{"compound": "Ir1 Pt3 S4", "space_group": "Cmmm, #65", "method": "r²SCAN", "B_0 [GPa]": 135}
{"compound": "Pd1 Pt1 Sb2 Se2 (110) surface", "space_group": "Pca2_1, #29", "method": "r²SCAN+rVV10", "surface energy σ [J/m²]": 0.72}
{"compound": "MgThGe3O9", "space_group": "R-3", "method": "r²SCAN", "elastic shear modulus [GPa]": 88, "Young's modulus (Y) [GPa]": 229}
{"compound": "Nd2Ti2O7", "space_group": "Fd-3m", "method": "r²SCAN+U", "elastic shear modulus [GPa]": 103, "Young's modulus (Y) [GPa]": 264}
{"compound": "Au1 O6 Y3", "space_group": "Pbam, #55", "method": "a learned potential, harmonic, on a structure that the potential relaxed and DFT didn't", "lowest Γ-point optical phonon frequency from a machine-learned potential (negative if imaginary) [cm⁻¹]": 29, "ω_max(Γ) (MLIP, no LO-TO splitting) [cm⁻¹]": 735, "MLIP-predicted frequency of the softest cell-doubling mode (negative for an unstable mode) [cm⁻¹]": -81, "frequency of the most unstable phonon mode with a machine-learned interatomic potential (negative, or 0 if all modes are stable) [cm⁻¹]": -81, "maximum phonon frequency (machine-learning potential) [cm⁻¹]": 747}
{"compound": "Ni6TeO8", "space_group": "Fm-3m", "method": "r²SCAN+U", "heat of formation [eV atom⁻¹]": -1.00}
{"compound": "Al5GeP4", "space_group": "I-4m2", "system": "(100) surface", "method": "PBEsol", "electron work function [eV]": 4.77}
{"compound": "Al3 Li1 Se14 Y6", "space_group": "P3, #143", "method": "HSE06", "calculated E_g [eV]": 2.70}
{"compound": "Ba1 Bi1 O6 Sr1 Ta1", "space_group": "Pc, #7", "method": "r²SCAN", "elastic shear modulus [GPa]": 50, "Young's modulus (Y) [GPa]": 130}
{"compound": "O6 Ti8 Zr1 (102) surface", "space_group": "P2/m, #10", "method": "r²SCAN", "surface energy σ [J/m²]": 1.66}
{"compound": "wurtzite ZnS", "space_group": "P6_3mc, #186", "method": "HSE06", "calculated E_g [eV]": 3.35, "observed": "band gap 3.91 eV (2H, 2 K, gap at Gamma)"}
{"compound": "Ga1 Pt1 Rh1 (013) surface", "space_group": "Pnma, #62", "method": "r²SCAN", "remark": "on (013), nearest to Pt and Rh", "CH4 dissociated-state energy with the fragments next to each other (r2SCAN meta-GGA) [eV]": 0.22}
{"compound": "orthorhombic BeSiN2 (110) surface", "space_group": "Pna2_1, #33", "method": "r²SCAN", "surface energy σ [J/m²]": 2.42}
{"compound": "Os2 Sc1 Zr1", "space_group": "Fm-3m, #225", "method": "r²SCAN", "mass density [g/cm³]": 12.67, "cohesive energy [eV atom⁻¹]": 7.04, "density of states at the Fermi level [per eV per atom]": 0.495}
{"compound": "Al3 Lu2 Re1 (21-30) surface", "space_group": "P6_3/mmc, #194", "method": "r²SCAN", "electron work function [eV]": 3.71}
{"compound": "Al1 Br3 La3", "space_group": "Pm-3m, #221", "method": "r²SCAN+rVV10", "mass density [g/cm³]": 4.89, "E_compound − E_competing phases [meV/atom]": 3, "cohesive energy [eV atom⁻¹]": 4.48, "density of states at the Fermi level [per eV per atom]": 0.22}